DFT results

formula  symmetry  case  functional  computed max. energy gap near E_F [eV]  computed energy of the lowest unoccupied state relative to the highest occupied state [eV]
MgSc₂HfN₄  P2/m, No. 10  neutral scandium-site vacancy (V_Sc) (site 2 of 2), 32 atoms per supercell  HSE  0.835  0.000